Q: What does PBE give for ReS2Se2W [P3m1, trigonal]?
A: The density of states N(E) averaged over approximately E_F ± 0.2 eV is 0.481 states/eV per atom.

Q: What does WC+SOC give for alpha-Sn [Fd-3m, cubic]?
A: The density of states N(E) averaged over approximately E_F ± 0.2 eV is 0.073 states/eV per atom.

Q: What does LDA give for Co4GeNi [P-6m2, hexagonal]?
A: The density of states N(E) averaged over approximately E_F ± 0.2 eV is 1.394 states/eV per atom, the spin polarization near E_F is -66.52 % and the max. atomic spin moment m_s is 1.351 μ_B.

Q: What does r2SCAN give for Ge2NbSi2Ti3 [Pmmm, orthorhombic]?
A: The density of states N(E) averaged over approximately E_F ± 0.2 eV is 0.530 states/eV per atom.